Computed values

At the HSE06 level, Si on Hf's site next to Sn on Hf's site in monoclinic HfO2 [P21/c] (charge -1, spin 1/2, about C1 symmetry, nucleus: Sn with 6 O at 2.05 to 2.44 Å, part of the defect and with the most spin) (remark: this charge is never the stable one; the isotropic part lacks core polarization) shows an isotropic ¹¹⁹Sn hyperfine coupling a of -22147 MHz and an axial ¹¹⁹Sn hyperfine coupling b (A∥ = a + 2b) of -121 MHz.
At the HSE06 level, a scandium dopant on a tin site (ScSn) in rutile stannic oxide [No. 136] (charge +1, spin 1, about C2v symmetry, nucleus: Sn with 6 O at 2.00 to 2.18 Å, 2.18 Å from the atom with the most spin, mean of 2 alike) (remark: the isotropic part lacks core polarization) shows an isotropic ¹¹⁹Sn hyperfine coupling a of 60.5 MHz and an axial ¹¹⁹Sn hyperfine coupling b (A∥ = a + 2b) of 2.39 MHz.
According to HSE06, Sn on In's site next to a vacancy of P in zinc-blende InP [F-43m] (charge +1, spin 1/2, about Cs symmetry, nucleus: Sn with 3 P at 2.61 Å, part of the defect, 3.85 Å from the atom with the most spin) (remark: this charge is never the stable one; the isotropic part lacks core polarization) has an isotropic ¹¹⁹Sn hyperfine coupling a of -5066 MHz and an axial ¹¹⁹Sn hyperfine coupling b (A∥ = a + 2b) of -46.0 MHz.
At the PBEsol on HSE06 geometries level, a tin–oxygen defect pair (Sn$_{\mathrm{In}}$–O$_{\mathrm{i}}$) in bixbyite indium sesquioxide [No. 206] (charge 0, spin 1/2, on the In site with 6 O at a mean 2.19 Å, about C1 symmetry, nucleus: Sn with 7 O at 2.04 to 2.22 Å, part of the defect, 2.04 Å from the atom with the most spin) (remark: this charge is never the stable one; the isotropic part lacks core polarization) shows an isotropic ¹¹⁹Sn hyperfine coupling a of 220 MHz and an axial ¹¹⁹Sn hyperfine coupling b (A∥ = a + 2b) of 4.63 MHz.